Computed values

Sc2AgSn intermetallic [F-43m]
functional: GGA-PBE
remark: without LO-TO splitting
top optical phonon: 175 cm⁻¹

ordered Cd0.6Zn0.4S0.6Se0.4 [Cm]
functional: r²SCAN
mean electron mass: 0.14 electron masses

Pt3GeSi [Cmcm]
functional: r2SCAN+rVV10
density of states within about 0.2 eV of the Fermi level: 0.327 states/eV per atom

γ-TiAl [P4/mmm], +2.4% biaxial strain in the (100) plane, other dimensions held
functional: LDA
lowest optical phonon at the zone centre (negative if imaginary): 248.6 cm⁻¹

ScGe2SbS5 [P3m1]
functional: LDA
remark: doubtful
mean electron mass: 0.72 electron masses

ordered Mg0.5Zn0.5Se [Cm], +1.6% biaxial strain parallel to (100)
functional: r²SCAN
volume: 25 Å³ per atom

ordered In0.5Ga0.5AlO3 [R3], -0.8% biaxial strain parallel to (0001)
functional: GGA-PBE
mean electron mass: 0.30 electron masses

In2GaTe2Se [Immm], at 1 GPa
functional: GGA-PBEsol
volume: 26 Å³ per atom

CdCl2-type CoCl2, ε_[11-20] = +1.6%, uniaxial
functional: vdW-DF-C09
remark: without LO-TO splitting
top optical phonon: 274 cm⁻¹

ordered Hf0.75Zr0.25O2 [Amm2]
functional: GGA-PBE
remark: doubtful
hole mass (harmonic mean over directions): 1.267 m_e

gallium sulfide (GaS), nanosheet
functional: HSEsol
electron affinity: 3.6 eV

K3Sb2Cl9 [P321], +3% biaxial strain parallel to (0001)
functional: r²SCAN
lattice constant a: 7.746 Å
lattice constant c: 9.025 Å
density: 2.407 g/cm³
mean distance to the nearest neighbour: 2.731 Å
shortest distance from K to its first shell of neighbours: 3.086 Å
longest distance from K to its first shell of neighbours: 3.476 Å